Calculated properties

| crystal | space group | theory | calculated electronic band gap [eV] |
|---|---|---|---|
| Co4 Hf5 Nb2 V1 | I4/mmm, #139 | HSE06 | 0.00 |
| Ni2 Sb1 Sn1 | Pbcm, #57 | HSE06 | 0.00 |